First-principles data

When an isolated slab with 6 metal-atom layers built from bulk ferroelectric Pca21 ZrO₂ in the (001) orientation (polar axis [001], (1×2) surface cell of 53 Å² with 1 × (F⁻ adsorbed on the P+ surface, F substituted for O on the P− surface)) is calculated with HSE06 on r2SCAN+rVV10 geometries (remark: not checked against measurements; includes the effect of the field from its faces' net charge), the surface excess energy per unit area, averaged over the top and bottom surfaces and referenced to the crystal and free HF and H₂O at 0 K is 1.221 J m⁻² and the relative energy (references: monoclinic P21/c bulk, free HF and free H₂O, 0 K) is 401.6 meV per cation. We ran PBEsol on r2SCAN+rVV10 geometries on a free-standing (101) film of 8 cation layers cut from polar orthorhombic (Pca21) HfO2 (polar axis c, with 2 × (O replaced by 2 F) on each face per 36 Å² cell) (remark: not checked against measurements; includes the effect of the field from its faces' net charge; it may have no barrier to the lower form; only metastable) and found that its surface excess energy per unit area, averaged over the top and bottom surfaces and referenced to the crystal and free HF and H₂O at 0 K is -0.177 J m⁻², its relative energy (references: monoclinic P21/c bulk, free HF and free H₂O, 0 K) is 9.6 meV per cation and its reaction energy relative to the bare film per O replaced by 2 F, consuming HF and releasing H₂O (negative if favorable) is -2.439 eV. When an isolated slab with 2 metal-atom layers built from bulk ferroelectric Pca21 Hf₀.₅Zr₀.₅O₂ in the (111) orientation (Ps along c, interleaved Hf and Zr atomic layers, double-sided H₂O adsorption, 4 per side per 45 Å² cell) is calculated with r2SCAN on r2SCAN+rVV10 geometries (remark: not checked against measurements; includes the effect of the field from its faces' net charge), the slab energy in excess of the bulk crystal and free H₂O at 0 K, divided by the total area of both surfaces is -0.303 J m⁻² and the ΔE vs. bulk m-phase (P21/c) and free H₂O at 0 K is -160.1 meV per cation.